DFT results

PET-OMat-S+D3(BJ) (machine-learned potential) run on ordered In0.5Ga0.5P0.5As0.5 in R3m, (11-20) facet, 8.3 Å film finished: specific surface energy = 0.79 J/m2
DFT-r2SCAN run on SnGeO4 in P2/c, (001) surface, 7.6 Å film (remark: doubtful: it includes the strain energy of another functional's geometry) finished: specific surface energy = 1.80 J/m2
DFT-PBEsol run on zinc-blende CdS in F-43m, (110) surface, 14.4 Å film finished: specific surface energy = 0.43 J/m2
DFT-PBE run on Au-Al compound AuAl in P21/m, (010) facet, 8.7 Å film finished: specific surface energy = 1.01 J/m2
DFT-PBEsol run on full-Heusler VMn2Si, (110) facet, 7.9 Å film (remark: doubtful) finished: specific surface energy = 2.95 J/m2
DFT-PBEsol run on YPbPS in P4/mmm, (110) facet, 8.6 Å film finished: specific surface energy = 0.56 J/m2
DFT (LDA) run on Sn2GeSeTe2 in P3m1, (11-20) surface, 8.5 Å film (remark: doubtful: it includes the strain energy of another functional's geometry) finished: specific surface energy = 0.47 J/m2
rSCAN run on gallium arsenide (GaAs) in P63/mmc, (11-20) facet, 7.5 Å film (remark: doubtful: it includes the strain energy of another functional's geometry) finished: specific surface energy = 0.27 J/m2 [expt.: GaAs (zinc-blende, F-43m): surface energy = 0.86 J/m² ((110) face)]
DFT-PBE run on wurtzite mercury telluride in P63mc, (10-10) facet, 12.0 Å film finished: specific surface energy = 0.10 J/m2
SevenNet-0 (machine-learned potential) run on monoclinic zirconium dioxide, (001) facet, 10.6 Å film (remark: doubtful: the cells may differ in a second way, such as a distortion that only some of them made, so their differences needn't come from the stated change) finished: specific surface energy = 1.25 J/m2 [expt.: ZrO2 (monoclinic, P21/c): mean surface energy = 1.9 J/m² (surface enthalpy, derived from experimental data)]
PET-MAD-S 1.6 (machine-learned potential) run on ordered In0.5Ga0.5As0.75Sb0.25 in R3m, (11-20) facet, 8.5 Å film finished: specific surface energy = 0.55 J/m2
r²SCAN+SOC run on ordered Hf0.2Zr0.8Se2 in R-3m, (10-11) facet, 8.5 Å film (remark: doubtful: it includes the strain energy of another functional's geometry) finished: specific surface energy = -0.03 J/m2
MACE-MPA-0 (machine-learned potential) run on chromium tantalate (CrTaO4) in Pmn21, (100) facet, 6.1 Å film finished: specific surface energy = 1.16 J/m2
DFT-PBE run on scandium vanadium silicide ScVSi4 in F222, (110) facet, 8.3 Å film (remark: doubtful: it includes the strain energy of another functional's geometry) finished: specific surface energy = 1.80 J/m2
DFT-PBE run on rhombohedral bismuth in R-3m, (11-20) facet, 13.7 Å film finished: specific surface energy = 0.37 J/m2 [expt.: Bi (phase not stated): mean surface energy = 0.501 J/m² (509 to 518 K)]
DFT-PBEsol run on ordered Ba0.5Sr0.5HfO3 in I-42m, (100) facet, 11.6 Å film finished: specific surface energy = 1.31 J/m2